DFT results

| compound | space group | case | theory | remark | result |
|---|---|---|---|---|---|
| Ga2TeS | P4/mmm | at 2 GPa | GGA-PBE | - | density of states within about 0.2 eV of the Fermi level 0.310 states/eV per atom; mean Fermi velocity 9.538 10⁵ m/s |
| AlIn₂N₃ | I4̄m2 | - | MACE-MPA-0+D3(BJ) (machine-learned potential) | - | volume 13.6 Å³ per atom |
| AsScSeTe₂ | R3m | - | LDA | - | lowest optical phonon at the zone centre (negative if imaginary) 51.33 cm⁻¹ |
| TiZrCa₂O₆ | Pmm2 | in the Pb₂ZrTiO₆ lattice | GGA-PBEsol | - | computed band gap 2.49 eV |
| CaSrLi₈B₄O₁₂ | P2/m | - | MACE-MPA-0 (machine-learned potential) | - | energy of formation -2.57 eV per atom |
| elpasolite Cs2LiLaCl6 | Fm-3m | at 3 GPa | GGA-PBE | - | volume 28.3 Å³ per atom |
| AlFeLa₂O₆ | R3̄ | - | GGA-PBEsol | doubtful: the run may have ended in a false, metastable or unconverged electronic or spin state | energy of formation -2.89 eV per atom |
| RuTiSrBaO₆ | P4mm | - | GGA-PBE | - | lattice constant a 3.972 Å; lattice constant c 8.044 Å; density 6.149 g/cm³; mean distance to the nearest neighbour 2.137 Å; shortest distance from O to its first shell of neighbours 1.914 Å; longest distance from O to its first shell of neighbours 2.059 Å |